Calculated properties

compound	space group	system	functional	result
BePd3P16F48	F-43m	-	r2SCAN	mean atomic volume 17 A^3/atom
ZnCaOS	P6₃mc, No. 186	Rb-for-Ca substitution (Rb_Ca)	the study of a defect (r²SCAN, along one configuration coordinate)	defect emission linewidth (FWHM) at T = 300 K 0.48 eV; total Huang-Rhys (HR) factor of the defect centre 19.4
Cu₄SrP₃	P4/mmm, No. 123	-	r²SCAN+rVV10	magnetic moment 0.0 μB per atom
Ho5CoBi2	Pnma	-	r²SCAN+rVV10	rigidity modulus 33 GPa; Young's modulus 84 GPa